(110) MgBeS$_{2}$ surface (I$\bar{4}$2d) | r2SCAN meta-GGA | surface energy: 0.64 J/m²
HfAuGa (P$\bar{6}$m2) | r2SCAN meta-GGA | calculated band gap: 0.00 eV
MgSnP$_{2}$ (I$\bar{4}$2d) | HSE06 hybrid DFT | calculated band gap: 2.10 eV
PbNiF6 (R-3), (0001) surface | r2SCAN+U | surface energy: 0.51 J/m²
Ag2MgSnSe4 (I-42m) | r2SCAN+rVV10 | magnetic moment: 0.00 μB per atom
ThNiGe3 (P2/m), (11-2) surface, no spin | r2SCAN meta-GGA | surface energy: 0.95 J/m²
Na$_{2}$BaTa$_{2}$O$_{7}$ (I4/mmm) | the RPA on formation and cohesion (on r2SCAN's orbitals) | cohesive energy by the RPA: 6.02 eV per atom | formation energy by the RPA: -2.928 eV per atom
Fe₂TcGa (111) surface (#139) | r2SCAN meta-GGA | work function: 4.37 eV
Y3ZnIn2 (P4/mmm), (110) surface | r2SCAN meta-GGA | surface energy: 1.05 J/m²
IrSbS (Pca21) | r2SCAN+rVV10 | density: 10.36 g/cm³ | energy above competing phases: -117 meV/atom | cohesive energy: 5.09 eV/atom; vs experiment: IrSbS (pyrite type, P213): density 10.45 g/cm³ (298 K, ordered, X-ray density)
SrCa$_{2}$MgSi$_{2}$O$_{8}$ (P$\bar{3}$) | HSE06 hybrid DFT | calculated least direct gap: 6.92 eV
ZnSnSbP (Cc) | r2SCAN+rVV10 | calculated least direct gap: 0.59 eV
FeO (C2/c) | r2SCAN+U | magnetic moment: 0.00 μB per atom
(11$\bar{2}$0) Mg$_{2}$MnF$_{6}$ surface (P$\bar{3}$1m) | r2SCAN+U | surface energy: 0.77 J/m²
MnFeAl (P6$_{3}$/mmc), j: 0.52, double counting: fixed, bands: r2scan, kelvin: 600 | r2SCAN+DMFT at 600 K with J = 0.52 eV and a fixed double counting, paramagnetic | paramagnet's gap by DMFT: 0.0 eV | paramagnet's largest lasting local moment along one axis by DMFT: 1.94 μB | largest instantaneous local moment along one axis by DMFT: 2.56 μB
orthorhombic SnS (Pnma) | G0W0 with the Wannier-Mott model (from r2SCAN) (remark: estimated for the indirect exciton, with the direct one at 1.61 eV, and with the binding by the Wannier-Mott model) | calculated optical gap by G0W0 and the Bethe-Salpeter equation: 1.36 eV; vs experiment: band gap 1.08 eV (300 K, optical absorption)
K3HSe2O8 (C2/c) | r2SCAN meta-GGA | calculated band gap: 4.65 eV
rocksalt PbPo | HSE06 hybrid DFT (remark: without spin-orbit coupling) | calculated band gap: 0.70 eV
(001) Ti$_{4}$ZnSi$_{7}$ surface (I$\bar{4}$m2) | r2SCAN meta-GGA | surface energy: 1.67 J/m²
Ag$_{2}$MgSiSe$_{3}$S (Cm) | HSE06 hybrid DFT | calculated least direct gap: 1.99 eV | calculated band gap with spin-orbit coupling: 1.90 eV
CrAl3 (I4/mmm) | r2SCAN meta-GGA | bulk modulus: 102 GPa
Na$_{2}$B$_{12}$H$_{12}$ (P2$_{1}$/c) | r2SCAN meta-GGA | density: 1.22 g/cm³ | energy above competing phases: -100 meV/atom | cohesive energy: 4.38 eV/atom
ScFeP (Pnma) | r2SCAN meta-GGA | shear modulus: 94 GPa | Young's modulus: 227 GPa
(331) Co$_{2}$AlSi surface (Fm$\bar{3}$m) | r2SCAN meta-GGA | work function: 4.56 eV